Simulation summary

At the vdW-DF level, CoCu (space group P-6m2) (-0.8% biaxial strain in the (10-10) plane) shows a net magnetic moment μ of 0.8 μB per atom.